Crystal  Symmetry  Theory  Remark  ρ₀λ product along a (constant mean free path approximation) [×10⁻¹⁶ Ω m²]  Product of bulk resistivity and electron mean free path for current along b, with constant mean free path [×10⁻¹⁶ Ω m²]  Product of bulk resistivity and electron mean free path for current along c, with constant mean free path [×10⁻¹⁶ Ω m²]  Direction-averaged ρ₀λ product (constant mean free path approximation) [×10⁻¹⁶ Ω m²]
orthorhombic Lu<sub>2</sub>Ni<sub>2</sub>Al  Immm, No. 71  DFT (PBEsol)  not checked against measurements  9.03  24.2  13.3  13.2